Computed values

coherent epitaxial Si0.5Ge0.5 film on Si(001), Si atom (bonded to 2 Si at 2.38 Å and 1 Ge at 2.56 Å; 2.0 Å from the defect's centre; 0.7 Å into the Si from the interface) at a Si vacancy (charge -1; spin moment 1 μB; 0.7 Å into the Si0.5Ge0.5 from the interface) in a stack
functional: PBEsol ΔSCF on HSE06 geometries
remark: atoms' shifts narrowly missed their lab check; one small model of the interface; the frozen core made Si's shifts 12% too large in test molecules
initial-state contribution to the Si 2p core-level shift relative to the same atom without the defect: 0.30 eV

SiO2 film on Si3N4, Si atom (bonded to 2 O at 1.64 to 1.65 Å, 1 N at 1.70 Å and 1 Si at 2.38 Å; 1.5 Å from the defect's centre; 0.4 Å into the amorphous SiO2 from the interface) at an O vacancy (charge -1; spin moment 1 μB; 0.4 Å into the amorphous SiO2 from the interface) in a stack
functional: PBEsol ΔSCF on HSE06 geometries
remark: atoms' shifts narrowly missed their lab check; one small model of the interface; the carrier is trapped on other atoms nearby; the frozen core made Si's shifts 12% too large in test molecules; includes this model's interface dipole
Si 2p binding energy shift due to initial-state effects, relative to the line averaged over the interior of the amorphous Si3N4 before the defect is introduced: -0.84 eV
ΔBE(Si 2p), final-state component, w.r.t. avg. BE inside defect-free a-Si3N4: 0.08 eV